Calculated properties

Al2O3 [R-3c, #167], brittle cleavage on a (01-12) plane containing an interstitial hydrogen layer, corundum-type structure, 2.05 H per nm² or 1 per 2 primitive cells of the plane, neutral cell, cut between atomic planes 1.35 Å apart, with O outermost on both sides, with H on the relaxed surface after cleaving
functional: r2SCAN meta-GGA
remark: may depend on the slab's thickness; may be a surface state
energy to raise an electron from the highest filled state to the vacuum level at the face with H: 3.78 eV